Crystal & Space group & System & Method & Remark & Result \\
\hline
1T-PtSe$_{2}$ & - & In dopant on a Pt site, 1/9 substitution & r²SCAN+D3(BJ) & - & lattice parameter a 3.745 angstrom; cell length c 5.362 angstrom; avg. dopant–NN distance (6 neighbors) 2.682 angstrom; ΔV$_{atom}$/V$_{atom}$ 3.242 % \\
Rh$_{3}$Ni$_{5}$ & Cmmm, orthorhombic & - & r2SCAN & doubtful & heat of formation 0.02 eV per atom \\
NiPdF10 & P-1 & - & HSE06+D3(BJ) & - & net spin moment 0.17 μB per atom \\
MgRuGa & I4mm, tetragonal & - & HSE06 & doubtful: it includes the strain energy of another functional's geometry & heat of formation -0.34 eV per atom \\
RuSeTe & P2$_{1}$/c, monoclinic & (010) surface, 12.3 Å thick film & LAK & - & ionization energy 4.89 eV \\
CdHgZn6Te8 & Cm & - & HSE06 & - & theoretical maximum gap around the Fermi energy 1.527 eV; theoretical E$_{gap}$ (HOMO-LUMO) 1.527 eV \\
Ga7P6As & R3m & - & r2SCAN & - & lattice parameter a 3.876 angstrom; cell length c 66.47 angstrom \\
Au$_{3}$In & Pm$\bar{3}$m, cubic & neutral In vacancy, 32-atom host supercell, Au-rich regime & PET-OMat-S (machine-learned potential) & - & formation energy E$_{f}$ 0.11 eV \\